First-principles data

| Compound | Case | Functional | Remark | C_Q(¹⁷O) [MHz] |
|---|---|---|---|---|
| low-density amorphous InGaZnO4 (5.53 g/cm³) | O atom (bonded to 3 In and 1 Ga; to 2 In and 2 Ga without the defect; 3.56 Å from the defect) at interstitial H (charge -1; as a hydroxyl; nearest metals In at 2.5 Å, In at 2.7 Å, Ga at 2.9 Å, In at 3.0 Å and Ga at 3.0 Å) | LAK on r2SCAN geometries | such values missed their lab check; a learned potential made the glass; it may ionize in a larger cell; metals trap two of the electrons, and in HSE06 such forms are almost never as stable as charge +1 | 3.42 |